Calculated properties

## HfO2 [Pca21], Sr on Hf's site next to Ta on Hf's site, charge -2, spin 1/2, about C1 symmetry, nucleus: Hf with 7 O at 2.04 to 2.24 Å, 3.44 Å from the atom with the most spin
hybrid DFT (HSE06) results
remark: the electron may be partly the host's own
net unpaired spin inside the atomic Voronoi polyhedron: 0.006 electrons
N_d↑ − N_d↓ in the atom's PAW sphere: 0.005 electrons

## 4H-silicon carbide [P6₃mc, No. 186], carbon-aluminum pair (C_Si–Al_Si), 4H polytype, charge 0, spin 1/2, on the quasi-cubic site of Si and the quasi-cubic site of Si, about C1 symmetry, nucleus: Si with 4 C at 1.87 to 1.94 Å, 1.94 Å from the atom with the most spin
DD-PBE0 on HSE06 geometries results
net unpaired spin inside the atomic Voronoi polyhedron: 0.007 electrons

## carbon (C) [Fd3̄m, No. 227], silicon-beryllium pair (Si_C–Be_C), charge -1, spin 1/2, about C3v symmetry, nucleus: Si with 3 C at 1.75 Å and 1 Be at 1.86 Å, part of the defect and with the most spin
DD-PBE0 on HSE06 geometries results
net unpaired spin inside the atomic Voronoi polyhedron: 0.285 electrons

## cubic yttria [Ia3̄, No. 206], calcium-aluminum pair (Ca_Y–Al_Y), charge 0, spin 1/2, on the Y site with 6 O at a mean 2.28 Å and the Y site with 6 O at a mean 2.28 Å, about C1 symmetry, nucleus: Y with 6 O at 2.23 to 2.38 Å, 2.28 Å from the atom with the most spin
DD-PBE0 on HSE06 geometries results
remark: a lower, rearranged state exists
net unpaired spin inside the atomic Voronoi polyhedron: -0.007 electrons

## c-silicon, selenium-platinum pair (Se_Si–Pt_Si), charge +1, spin 1/2, about C1 symmetry, nucleus: Si with 4 Si at 2.35 to 2.36 Å, 5.97 Å from the atom with the most spin
r²SCAN on HSE06 geometries results
remark: sensitive to the k-mesh
net unpaired spin inside the atomic Voronoi polyhedron: 0.029 electrons

## HZO (HfZrO₄) [Pc, No. 7], silicon-gallium pair (Si_Hf–Ga_Hf), polar orthorhombic phase, Hf and Zr in alternate (001) planes, charge 0, spin 1/2, about C1 symmetry, nucleus: Zr with 7 O at 2.04 to 2.33 Å, 3.45 Å from the atom with the most spin
PBEsol on HSE06 geometries results
remark: a lower, rearranged state exists
net unpaired spin inside the atomic Voronoi polyhedron: -0.001 electrons

## tetragonal rutile tin dioxide, aluminum-aluminum pair (Al_Sn–Al_Sn), charge 0, spin 1, about C1 symmetry, nucleus: Sn with 6 O at 2.02 to 2.23 Å, 3.74 Å from the atom with the most spin
r²SCAN on HSE06 geometries results
net unpaired spin inside the atomic Voronoi polyhedron: -0.007 electrons

## hexagonal La2O3 [P-3m1], Hf on La's site next to a vacancy of La, charge +1, spin 1/2, about C1 symmetry, nucleus: Hf with 6 O at 2.09 to 2.17 Å, part of the defect, 3.99 Å from the atom with the most spin
DD-PBE0 on HSE06 geometries results
remark: a lower, rearranged state exists
net unpaired spin inside the atomic Voronoi polyhedron: 0.000 electrons

## monoclinic zirconium dioxide [P2₁/c, No. 14], strontium-chlorine pair (Sr_Zr–Cl_O), charge -2, spin 1/2, on the O site with 3 Zr at a mean 2.09 Å, about C1 symmetry, nucleus: Zr with 7 O at 2.06 to 2.30 Å, 3.09 Å from the atom with the most spin
PBEsol on HSE06 geometries results
net unpaired spin inside the atomic Voronoi polyhedron: 0.176 electrons

## diamond-cubic Ge [Fd-3m], P on Ge's site next to a vacancy of Ge, at the measured lattice, charge 0, spin 1/2, about Cs symmetry, nucleus: Ge with 4 Ge at 2.44 to 2.49 Å, 5.86 Å from the atom with the most spin, mean of 2 alike
DD-PBE0 on HSE06 geometries results
remark: probably depends on the cell's size; sensitive to the k-mesh
net unpaired spin inside the atomic Voronoi polyhedron: 0.034 electrons

## cubic gallium phosphide, magnesium-cadmium pair (Mg_Ga–Cd_Ga), charge -1, spin 1/2, about Cs symmetry, nucleus: Ga with 4 P at 2.30 to 2.37 Å, 2.3 Å from the atom with the most spin, mean of 2 alike
hybrid DFT (HSE06) results
net unpaired spin inside the atomic Voronoi polyhedron: -0.002 electrons
PAW-sphere s spin population of the atom: -0.003 electrons
PAW-sphere p spin population of the atom: -0.008 electrons
N_d↑ − N_d↓ in the atom's PAW sphere: 0.008 electrons

## hexagonal gallium nitride, iron-arsenic pair (Fe_Ga–As_N), charge +1, spin 2, about C3v symmetry, nucleus: Ga with 4 N at 1.92 to 1.98 Å, 2.85 Å from the atom with the most spin, mean of 3 alike
r²SCAN on HSE06 geometries results
remark: may be spin-contaminated
net unpaired spin inside the atomic Voronoi polyhedron: 0.003 electrons